Simulation summary

Q: What does r²SCAN+rVV10 give for a Cl atom (bonded to Ta; Cl-Ta 2.33 Å) of intact adsorbed TaCl5 on a-Al2O3 with F coverage of 7.2 nm⁻² (0.90 nm⁻² coverage) (remark: one small patch, and a learned potential made the glass; the surface is metastable, as it has a lower form; a bond of the surface opens)?
A: The height above the topmost non-hydrogen atom of the adsorbate-free surface is 1.2 Å.